Calculated properties

Compound; System; Method; Remark; A_iso(¹⁷⁷Hf) [MHz]; ¹⁷⁷Hf anisotropic hyperfine parameter b (A∥ = a + 2b) [MHz]
m-hafnium oxide; H–In complex (Hᵢ–In_Hf), charge -1, spin 1/2, about C1 symmetry, nucleus: Hf with 7 O at 2.05 to 2.23 Å, 3.35 Å from the atom with the most spin; r2SCAN on HSE06 geometries; "hardly checked against measurements for such a metal; this charge is never the stable one; the orbital term is left out, and may be large; the isotropic part lacks core polarization"; 13.2; -0.89